First-principles data

Q: What does HSE06 give for Ru2PbSrO6 (space group Pmn2_1)?
A: The calculated bandgap energy is 0.00 eV.

Q: What does PBE0 give for Sc2AlN3 (space group Immm)?
A: The calculated minimum vertical band gap is 3.631 eV.